An O atom (bonded to 2 Ga and 1 Zn; 3.39 Å from the defect) at an O vacancy holding one H (charge -1; as H on metal; the missing O was bonded to 3 Ga; nearest metals Ga at 1.2 Å, Ga at 1.8 Å, Ga at 2.8 Å, Ga at 2.9 Å and Zn at 3.5 Å) in amorphous GaZnO_x (Ga/Zn = 2/1) was studied in DFT (r2SCAN) (remark: not checked against measurements; a learned potential made the glass; metals trap two of the electrons; without the cell's charged background, about 0.2 eV higher per unit of positive charge; with the core hole its sign may differ), where its initial-state O 1s binding-energy shift (relative to its element's mean in the defect-free film) equals 0.12 eV and its initial-state O 1s binding-energy shift (relative to the same atom without the defect) equals 0.08 eV. Within rev-vdW-DF2//r2SCAN+rVV10, the etch step COF2(g) → COF (on 1 Hf and 1 O) + F (on 2 Hf), with the surface's Hf-O formed, and Hf-O parted (COF2 breaking its C-F bond) on bare m-HfO₂(001) surface (surface area of 1.06 nm² per cell) (remark: not checked against measurements; the surface is metastable, as it has a lower form) is found to have an adsorption energy before reaction (negative if bound) of -0.68 eV and a reaction energy (from the separated reactants to the product) of -3.16 eV. Within r2SCAN ΔSCF on r2SCAN+rVV10 geometries, a surface O atom (bonded to Ga, Zn and In, and to Hf of the adsorbate; 1.9 Å below the adsorbate-free surface's top heavy atom) beside the adsorbed product of the step O-HfCl3* + H2O → O-HfCl2(OH)* + HCl (earlier: HfCl4 binds at O-H and loses Cl as HCl) on a-InGaZnO₄ functionalized with OH at 6.9 groups/nm² (at a coverage of 0.86/nm²) (remark: its lab check passed, but had no case like this; one small patch, and a learned potential made the glass; the surface is metastable, as it has a lower form; the product may have lower forms) is found to have a core-level O 1s binding energy (from the vacuum level of the adsorbate-free surface, calibrated to one measured line) of 534.87 eV, a core-level O 1s binding-energy shift (relative to the substrate's own line) of 0.32 eV, an initial-state part of the O 1s shift (relative to the substrate's own line) of 0.19 eV and a final-state (screening) part of the O 1s shift (relative to the substrate's own line) of 0.13 eV. Within ωB97M-V//r2SCAN+rVV10, the etch step *InCl + HCl(g) → *InCl-Cl + H (on 1 P), where Cl is shared with In (HCl splitting its H-Cl bond; once the site has reacted with 1 HCl) on clean InP(110) surface (surface area of 1.47 nm² per cell) (remark: not checked against measurements; a higher saddle may lie on the way; the saddle covers only a later part of the step) is found to have an activation barrier (from the start of the path) of 0.84 eV and a transition-state energy (relative to the separated reactants) of -0.71 eV. one carbon atom introduced into the amorphous Ru₃₇Ta₃₇N₂₆ structure (in one cell, at the highest saddle of the easiest endless path, with nearby atoms Ru 1.86, Ru 1.87, Ta 2.10, Ru 2.18 Å away) was studied in DFT (r2SCAN) (remark: a learned potential made the glass; no mode is imaginary here, as the unstable one also moves the host), where its vibrational frequency of C in the fixed host (lowest of three modes) equals 248 cm⁻¹, its vibrational frequency of C in the fixed host (middle of three modes) equals 455 cm⁻¹ and its vibrational frequency of C in the fixed host (highest of three modes) equals 871 cm⁻¹. Within HSE06 on r2SCAN geometries, an O atom (bonded to 3 In and 1 Ga; 3.43 Å from the defect) at interstitial H (charge -1; as a hydroxyl; nearest metals In at 2.5 Å, In at 2.5 Å, In at 2.8 Å, In at 3.0 Å and In at 3.3 Å) in amorphous InGaO_x (In/Ga = 3/1) (remark: such values missed their lab check; a learned potential made the glass; it may ionize in a larger cell; metals trap two of the electrons, and in HSE06 such forms are almost never as stable as charge +1; includes a lasting rearrangement of the glass) is found to have a quadrupole coupling C_Q of ¹⁷O of -3.18 MHz. Within RPBE on r2SCAN geometries, manganese substituting for boron (Mn_B) in TaB₂ [P6/mmm] (remark: not checked against measurements) is found to have a solution energy (against bulk Mn and bulk B) of 1.18 eV. Ta on Ge's site in diamond-cubic Ge [Fd-3m] was studied in DFT (r2SCAN) (remark: the spin is unsure), where its unpaired electrons (charge 0) equals 1 and its local moment on the Ta atom (charge 0, in its PAW sphere) equals 0.61 μB.